First-principles data

PBEsol ΔSCF on r²SCAN+rVV10 geometries predicts that a surface Hf atom (bonded to 6 O, and to N of the adsorbate; 0.9 Å below the adsorbate-free surface's top heavy atom; one of 2 alike) beside intact adsorbed Sn(NMe2)4 on bare, unpassivated (-111) surface of the monoclinic polymorph of HfO2 (coverage 0.76 × 10¹⁴ cm⁻²) (remark: its lab check passed, but had no case like this; its calibration, in a metal, may not carry over; less sure for a transition metal in a compound) has a core-level Hf 4f7/2 binding energy (from the vacuum level of the adsorbate-free surface, calibrated to one measured line) of 21.01 eV.